1. orthorhombic Ga2AlNAs2(1 0 0) slab in Imm2, slab thickness = 5.6 Å: PBEsol work function 4.72 eV
2. monoclinic intermetallic CoCu4(1 0 0) slab in C2/m, slab thickness = 3.7 Å: PBEsol specific surface energy 2.02 J/m2
3. orthorhombic intermetallic CoAgSn2(0 1 0) slab in Pmn2_1, slab thickness = 13.8 Å: WC calculated E_g 0.00 eV
4. monoclinic Ti3GeO8 in P2/m, neutral oxygen vacancy (V_O) (site 4 of 4), vs. pure elements, 48 atoms/cell: r2SCAN (remark: doubtful: it includes the strain energy of another functional's geometry) defect formation energy 4.86 eV